Calculated properties

r2SCAN+rVV10 gives the reaction O-H* + SiMe3(OEt) → O-SiMe2(OEt)* + CH4 (first ligand exchange) on α-cristobalite SiO2(101) with 4.9 single Si-OH groups per nm² (1.63 nm² cell) a bond distance of the new Si-O bond in the product state of 1.62 Å.